1. Fe2Pt5Ni (space group I4/mmm), -1.2% isotropic strain within the (001) plane: r2SCAN+rVV10 calculated energy band gap 0.00 eV
2. AlGa3SbAs3 (space group Pmm2): PET-OMAD-S (machine-learned potential) cell volume per atom 24.2 A^3/atom
3. ZrHfY4N6 (space group C2/m), -3.6% biaxial (001) strain at constant perpendicular cell length: r2SCAN+SOC near-Fermi-level density of states (DOS, window half-width ≈ 0.4 eV) 0.174 states/eV per atom, E_strained − E_unstrained 58.89 meV per atom, mean biaxial stress (tension positive) -20.97 GPa
4. Ag2Ti (space group Cmcm): PBEsol (remark: not the ground state) near-Fermi-level density of states (DOS, window half-width ≈ 0.2 eV) 0.495 states/eV per atom, spin polarisation of the electronic states near the Fermi level 21.46 %, largest local magnetic moment (spin contribution) 0.502 μB, directionally averaged resistivity–mean free path product 20.00 10⁻¹⁶ Ω m²
5. zinc-blende manganese mononitride: RPA@r2SCAN formation enthalpy -0.18 eV/atom
6. HfPb2 (space group P21/m): HSE06 near-Fermi-level density of states (DOS, window half-width ≈ 0.4 eV) 0.365 states/eV per atom
7. SnHfTa2Se8 (space group C2/m): rVV10 (remark: doubtful: the cell and its end members may not have kept one structure) mixing enthalpy with respect to P2/m TaSnSe4 and P2/m TaHfSe4 11.61 meV per atom
8. CoLi2Sr2O2S2 (space group I4/mmm): r²SCAN near-Fermi-level density of states (DOS, window half-width ≈ 0.2 eV) 0.222 states/eV per atom, spin polarisation of the electronic states near the Fermi level -75.78 %, largest local magnetic moment (spin contribution) 2.204 μB
9. MgZrIrAl (space group F-43m): HSE06 elastic tensor component C44 106.5 GPa, Poisson's ratio ν_H in the Hill approximation 0.301, longitudinal sound velocity v_l (polycrystalline) 5.424 km/s, speed of sound (shear waves, polycrystal) 2.892 km/s, Debye temperature derived from elastic moduli 378.5 K
10. La4Cu3Zn (space group P4/mmm), at 8 GPa: PBEsol lowest zone-center optical phonon frequency (negative if imaginary) 45.83 cm⁻¹
11. MoRu7 (space group P-6m2): GFN1-xTB (tight binding) cell volume per atom 14.7 A^3/atom
12. LiY3Mg2 (space group P4/mmm): rMS-RPBEl near-Fermi-level density of states (DOS, window half-width ≈ 0.2 eV) 1.183 states/eV per atom
13. aluminum antimonate (space group P2/c): RS-DDH calculated energy band gap 5.03 eV
14. stannite Cu2CdSnSe4 (space group I-42m), +3% uniaxial strain along [001]: r²SCAN average lateral strain -1.143 %
15. MgPbSn2Te4 (space group P2/m): PBEsol cell volume per atom 30.5 A^3/atom
16. VCsN2 (space group Fd-3m): r²SCAN cell volume per atom 18.0 A^3/atom